Calculated properties

low-density a-InGaZnO4 (ρ = 4.75 g/cm³), Zn atom (bonded to 4 O; 3.27 Å from the defect) at interstitial H (charge +1; as a hydroxyl; nearest metals Zn at 2.4 Å, Ga at 2.5 Å, Zn at 2.7 Å, Zn at 3.3 Å and Zn at 3.3 Å) by r²SCAN (remark: such values missed their lab check; a learned potential made the glass; includes a lasting rearrangement of the glass) => quadrupole coupling C_Q of ⁶⁷Zn 16.4 MHz, field-gradient asymmetry η 0.86